Within LDA on r²SCAN+rVV10 geometries, a shorted capacitor of monoclinic (P21/c) ZrO2 (001) between RuAl(110) electrodes (8 cation planes thick, clamped to the polar phase's lattice, twofold axis a along the polar phase's long axis, CsCl-type RuAl strained to fit the film, abrupt single-domain model) (remark: not checked against measurements) is found to have an out-of-plane electric field in the film (magnitude) of 0.5 MV/cm.
an orthorhombic (Pca2_1) Hf0.5Zr0.5O2(001) ferroelectric capacitor with Ta-terminated TaN(111) electrodes at zero bias (8 cation layers thick, ordered alloy, rock-salt TaN strained to match the film, abrupt interfaces, single domain, polarization referenced to cubic fluorite, 1/2 extra F per outermost cation at the top interface, polarization pointing away from that interface) was studied in LDA on r²SCAN+rVV10 geometries (remark: not checked against measurements; an electrode reconstructed), where its out-of-plane electric field in the film (negative if it opposes the polarization) equals 2.3 MV/cm.
the W/o-ZrO2/W stack in short circuit ((001)-oriented Pca2_1 film, (110)-oriented metal) (8 cation planes thick, bcc W strained to fit the film, abrupt single-domain model, polarization counted from cubic fluorite, with 1/2 N added for each outermost cation at its top interface, polarized toward the top interface) was studied in PBEsol on r²SCAN+rVV10 geometries (remark: not checked against measurements), where its out-of-plane electric field in the film (negative if it opposes the polarization) equals -0.3 MV/cm.
Within PBEsol on r²SCAN+rVV10 geometries, a shorted capacitor of polar (Pca21) Hf0.5Zr0.5O2 (001) between W(110) electrodes (8 cation planes thick, ordered alloy, bcc W strained to fit the film, abrupt single-domain model, polarization counted from cubic fluorite, with Pt in place of the metal of the electrode's first plane at its top interface, polarized toward the top interface) (remark: not checked against measurements; an electrode reconstructed) is found to have an out-of-plane electric field in the film (negative if it opposes the polarization) of 7.5 MV/cm.
an orthorhombic (Pca2_1) Hf0.5Zr0.5O2(001) ferroelectric capacitor with N-terminated MoN(0001) electrodes at zero bias (8 cation layers, ordered cation arrangement, NiAs-type MoN pseudomorphic to the film, single ferroelectric domain, abrupt junctions, P relative to centrosymmetric cubic fluorite) was studied in PBEsol in Quantum ESPRESSO on r²SCAN+rVV10 geometries (remark: not checked against measurements; the electrode is strained by up to 8.1%; an electrode reconstructed), where its out-of-plane electric field in the film (negative if it opposes the polarization) equals 3.8 MV/cm.
Within RPBE on r²SCAN+rVV10 geometries, a T-phase (P4mm) PbZr0.5Ti0.5O3 (001) layer between two grounded Rh (001) contacts (16 cation planes thick, ending in (Zr,Ti)O2 below and PbO above, ordered alloy, fcc Rh strained to fit the film, single domain, polarized toward the top interface) (remark: not checked against measurements; the electrode is strained by up to 6.0%) is found to have an out-of-plane electric field in the film (negative if it opposes the polarization) of -0.8 MV/cm.
a wurtzite Zn0.67Mg0.33O(0001) film sandwiched between Al-terminated CoAl(001) electrodes under short-circuit conditions (film 8 cation planes thick, ordered alloy with zigzag chains of the rarer cation, CsCl-type CoAl electrodes strained to fit it, single polarization domain) was studied in PBEsol on r²SCAN+rVV10 geometries (remark: not checked against measurements; an interface reacted; sensitive to the k-mesh; carriers spilled into the film in r2SCAN+rVV10, so barriers and fields reflect a pinned band edge, not the interface), where its out-of-plane electric field in the film (negative if it opposes the polarization) equals -1.2 MV/cm.
the Mo/o-ZrO2/Mo stack in short circuit ((001)-oriented Pca2_1 film, (110)-oriented metal) (8 cation monolayers, bcc molybdenum epitaxially strained to the film, atomically sharp interfaces, single domain, P measured from cubic fluorite) was studied in TASK on r²SCAN+rVV10 geometries (remark: not checked against measurements), where its out-of-plane electric field in the film (negative if it opposes the polarization) equals -0.1 MV/cm.
Within PBEsol on r²SCAN+rVV10 geometries, a shorted capacitor of polar (Pca21) Hf0.5Zr0.5O2 (111) between Rh(111) electrodes (6 cation planes thick, ordered alloy, fcc Rh strained to fit the film, abrupt single-domain model, polarization counted from cubic fluorite, with 1 O removed for each outermost cation at its top interface, polarized toward the top interface) (remark: not checked against measurements) is found to have an out-of-plane electric field in the film (negative if it opposes the polarization) of -3.2 MV/cm.
Within LDA on r²SCAN+rVV10 geometries, a short-circuited CoSi2(001)/Hf0.5Zr0.5O2(001)/CoSi2(001) capacitor with a ferroelectric Pca2_1 film and Co-terminated electrodes (8 cation layers thick, ordered alloy, fluorite-type CoSi2 strained to match the film, abrupt interfaces, single domain, polarization referenced to cubic fluorite) (remark: not checked against measurements; the electrode is strained by up to 5.1%) is found to have an out-of-plane electric field in the film (negative if it opposes the polarization) of 8.3 MV/cm.
an orthorhombic (Pca2_1) Hf0.5Zr0.5O2(001) ferroelectric capacitor with Ti-terminated TiN(111) electrodes at zero bias (N = 8 cation planes, ordered alloy, strained rock-salt TiN fitted to the film, atomically sharp single-domain model, polarization referenced to cubic fluorite, Mo replacing the electrode metal in the plane touching the top interface, polarization directed toward the top interface) was studied in TASK on r²SCAN+rVV10 geometries (remark: not checked against measurements), where its out-of-plane electric field in the film (negative if it opposes the polarization) equals 6.0 MV/cm.
Within PBEsol on r²SCAN+rVV10 geometries, a metal–ferroelectric–metal stack (P4mm PbZr0.5Ti0.5O3 (001) film, RhAl (001) electrodes with Rh termination, short-circuited) (17 cation planes thick, ending in PbO, ordered alloy, CsCl-type RhAl strained to fit the film, abrupt single-domain model) (remark: not checked against measurements; the electrode is strained by up to 5.2%) is found to have an out-of-plane electric field in the film (negative if it opposes the polarization) of -1.4 MV/cm.
a short-circuited NiSi2(001)/HfO2(001)/NiSi2(001) capacitor with a ferroelectric Pca2_1 film and Ni-terminated electrodes (ferroelectric: 8 cation layers, single domain, electrodes: fluorite-type NiSi2 strained to the ferroelectric, interfaces: abrupt, polarization reference: cubic fluorite) was studied in PBEsol on r²SCAN+rVV10 geometries (remark: not checked against measurements; the electrode is strained by up to 6.7%), where its out-of-plane electric field in the film (negative if it opposes the polarization) equals 2.9 MV/cm.
Within LDA on r²SCAN+rVV10 geometries, the Ru/o-ZrO2/Ru stack in short circuit ((111)-oriented Pca2_1 film, (0001)-oriented metal) (6 cation planes thick, hcp Ru strained to fit the film, abrupt single-domain model, polarization counted from cubic fluorite, with 1/2 F added for each outermost cation at its top interface, polarized toward the top interface) (remark: not checked against measurements; rough, as the potential in the film isn't linear; the film became distorted at an interface) is found to have an out-of-plane electric field in the film (negative if it opposes the polarization) of 1.2 MV/cm.
Within r²SCAN+rVV10, a shorted capacitor of polar (Pca21) ZrO2 (001) between Ti-ended TiN(111) electrodes (8 cation planes thick, rock-salt TiN strained to fit the film, abrupt single-domain model, polarization counted from cubic fluorite, with 1/2 O removed for each outermost cation at its top interface, polarized toward the top interface) (remark: not checked against measurements; a band edge is near the Fermi level in r2SCAN+rVV10, so carriers may spill into the film) is found to have an out-of-plane electric field in the film (negative if it opposes the polarization) of -3.6 MV/cm.
the Cr/o-HfO2/Cr stack in short circuit ((001)-oriented Pca2_1 film, (110)-oriented metal) (8 cation monolayers, bcc chromium epitaxially strained to the film, atomically sharp interfaces, single domain, P measured from cubic fluorite) was studied in LDA on r²SCAN+rVV10 geometries (remark: not checked against measurements; the electrode is strained by up to 5.4%; sensitive to spin), where its out-of-plane electric field in the film (negative if it opposes the polarization) equals 0.9 MV/cm.
a shorted capacitor of wurtzite Zn0.67Mg0.33O (0001) between Ta-ended TaC(111) electrodes (8 cation planes thick, ordered alloy with zigzag chains of the rarer cation, rock-salt TaC strained to fit the film, single domain) was studied in RPBE on r²SCAN+rVV10 geometries (remark: not checked against measurements; an interface reacted; a band edge is near the Fermi level in r2SCAN+rVV10, so carriers may spill into the film), where its out-of-plane electric field in the film (negative if it opposes the polarization) equals -1.4 MV/cm.
the Ru/o-Hf0.5Zr0.5O2/Ru stack in short circuit ((111)-oriented Pca2_1 film, (0001)-oriented metal) (6-cation-plane ordered-alloy film, hcp Ru electrodes strained to the film's in-plane lattice, abrupt monodomain model, P referenced to cubic fluorite, top electrode's interfacial plane replaced by Nb, polarization directed toward the top interface) was studied in TASK on r²SCAN+rVV10 geometries (remark: not checked against measurements; the film became distorted at an interface), where its out-of-plane electric field in the film (negative if it opposes the polarization) equals -4.3 MV/cm.
a wurtzite Ga0.67Sc0.33N(0001) film sandwiched between Ir-terminated IrAl(001) electrodes under short-circuit conditions (8-cation-layer monodomain film, minority cations ordered in zigzag chains, sharp interfaces, CsCl-structure IrAl electrodes strained to the film lattice) was studied in PBEsol on r²SCAN+rVV10 geometries (remark: not checked against measurements), where its out-of-plane electric field in the film (negative if it opposes the polarization) equals -1.0 MV/cm.
Within RPBE on r²SCAN+rVV10 geometries, a shorted capacitor of polar (Pca21) Hf0.5Zr0.5O2 (001) between B-ended ZrB2(0001) electrodes (8 cation planes thick, ordered alloy, AlB2-type ZrB2 strained to fit the film, abrupt single-domain model, polarization counted from cubic fluorite) (remark: not checked against measurements) is found to have an out-of-plane electric field in the film (negative if it opposes the polarization) of 4.4 MV/cm.
Within r²SCAN+rVV10, an orthorhombic (Pca2_1) Hf0.5Zr0.5O2(001) ferroelectric capacitor with Nb-terminated NbN(111) electrodes at zero bias (8 cation monolayers, chemically ordered, rocksalt NbN epitaxially strained to the ferroelectric, atomically sharp interfaces, monodomain, P referenced to the Fm-3m fluorite phase) (remark: not checked against measurements; an electrode reconstructed) is found to have an out-of-plane electric field in the film (negative if it opposes the polarization) of -3.3 MV/cm.
a shorted capacitor of wurtzite Al0.67Sc0.33N (0001) on Pt(111) and under Ti(0001) (8 cation planes thick, ordered alloy with zigzag chains of the rarer cation, fcc Pt and hcp Ti strained to fit the film, single domain, polarized away from the top interface) was studied in r²SCAN+rVV10 (remark: not checked against measurements; an electrode reconstructed; an interface reacted), where its out-of-plane electric field in the film (negative if it opposes the polarization) equals 6.8 MV/cm.
the Re/o-HfO2/Re stack in short circuit ((111)-oriented Pca2_1 film, (0001)-oriented metal) (abrupt-interface single-domain slab with 6 cation planes, film lattice imposed in plane on hcp Re, zero of polarization at cubic fluorite) was studied in r²SCAN+rVV10 (remark: not checked against measurements), where its out-of-plane electric field in the film (negative if it opposes the polarization) equals 1.3 MV/cm.
a shorted capacitor of wurtzite Al0.67Sc0.33N (0001) between Mo(110) electrodes (8 cation planes thick, ordered alloy with zigzag chains of the rarer cation, bcc Mo strained to fit the film, abrupt single-domain model, with Al in place of all the outermost cations at its top interface, polarized toward the top interface) was studied in r²SCAN+rVV10 (remark: not checked against measurements), where its out-of-plane electric field in the film (negative if it opposes the polarization) equals 2.5 MV/cm.
Within PBEsol on r²SCAN+rVV10 geometries, a Pca2_1 ZrO2(111) ferroelectric capacitor with Pd(111) electrodes under short-circuit boundary conditions (6-cation-layer monodomain film, abrupt interfaces, face-centered cubic palladium strained to match, cubic fluorite as the polarization reference) (remark: not checked against measurements) is found to have an out-of-plane electric field in the film (negative if it opposes the polarization) of -1.0 MV/cm.
an orthorhombic (Pca2_1) HfO2(001) ferroelectric capacitor with N-terminated NbN(111) electrodes at zero bias (monodomain film of 8 cation layers, rocksalt NbN electrodes strained to the film lattice, sharp interfaces, P relative to cubic fluorite) was studied in r²SCAN+rVV10 (remark: not checked against measurements; an electrode reconstructed), where its out-of-plane electric field in the film (negative if it opposes the polarization) equals 8.4 MV/cm.
Within r²SCAN+rVV10, a wurtzite Ga0.67Sc0.33N(0001) film sandwiched between Al-terminated NiAl(001) electrodes under short-circuit conditions (8-cation-layer monodomain film, minority cations ordered in zigzag chains, sharp interfaces, CsCl-structure NiAl electrodes strained to the film lattice) (remark: not checked against measurements) is found to have an out-of-plane electric field in the film (negative if it opposes the polarization) of 5.8 MV/cm.
the Ru(0001)/w-Al0.67Sc0.33N(0001)/Ru(0001) junction in short circuit (8 cation planes thick, ordered alloy with zigzag chains of the rarer cation, hcp Ru strained to fit the film, abrupt single-domain model, with 2/3 N added for each outermost cation at its top interface, polarized away from the top interface) was studied in RPBE on r²SCAN+rVV10 geometries (remark: not checked against measurements), where its out-of-plane electric field in the film (negative if it opposes the polarization) equals -4.3 MV/cm.
Within PBEsol on r²SCAN+rVV10 geometries, a shorted capacitor of polar (Pca21) Hf0.5Zr0.5O2 (001) between O-ended RuO2(100) electrodes (8 cation planes thick, ordered alloy, rutile RuO2 strained to fit the film, abrupt single-domain model, polarization counted from cubic fluorite, with 1/2 O added and 1/2 H added for each outermost cation at its top interface, polarized toward the top interface) (remark: not checked against measurements; sensitive to spin) is found to have an out-of-plane electric field in the film (negative if it opposes the polarization) of 0.8 MV/cm.
Within LDA on r²SCAN+rVV10 geometries, a shorted capacitor of polar (Pca21) Hf0.5Zr0.5O2 (001) on Ti-ended TiN(111) and under Nb-ended NbN(111) (8 cation planes thick, ordered alloy, rock-salt TiN and rock-salt NbN strained to fit the film, abrupt single-domain model, polarization counted from cubic fluorite, polarized toward the top interface) (remark: not checked against measurements; an electrode reconstructed; a band edge may be pinned at the Fermi level) is found to have an out-of-plane electric field in the film (negative if it opposes the polarization) of -2.2 MV/cm.
a short-circuited MIM structure (insulator: wurtzite Al0.86Sc0.14N(0001), electrodes: WSi2(110)) (8 cation planes thick, ordered alloy with zigzag chains of the rarer cation, tetragonal WSi2 strained to fit the film, abrupt single-domain model) was studied in r²SCAN+rVV10 (remark: not checked against measurements; the electrode is strained by up to 7.7%; an electrode reconstructed), where its out-of-plane electric field in the film (negative if it opposes the polarization) equals 2.4 MV/cm.
a shorted capacitor of tetragonal (P4mm) PbZr0.5Ti0.5O3 (001) between Cr(001) electrodes (16 cation planes thick, ending in (Zr,Ti)O2 below and PbO above, ordered alloy, bcc Cr strained to fit the film, abrupt single-domain model, polarized toward the top interface) was studied in LDA on r²SCAN+rVV10 geometries (remark: not checked against measurements; sensitive to spin; a band edge may be pinned at the Fermi level), where its out-of-plane electric field in the film (negative if it opposes the polarization) equals -0.4 MV/cm.